Computed values

MACE-MPA-0 (machine-learned potential) run on LuAg2O4 in I4_1/a finished: lowest zone-center optical phonon frequency (negative if imaginary) = 115.8 cm^-1
MACE-MPA-0 (machine-learned potential) run on MgY2GaO in P4/mmm finished: lowest zone-center optical phonon frequency (negative if imaginary) = 104.3 cm^-1
rVV10 run on C2H7N3O2 in P-1, at a pressure of 2 GPa finished: lowest zone-center optical phonon frequency (negative if imaginary) = 80.61 cm^-1
rVV10 run on C7H7NO3S in P-1, at a pressure of 2 GPa finished: lowest zone-center optical phonon frequency (negative if imaginary) = 55.28 cm^-1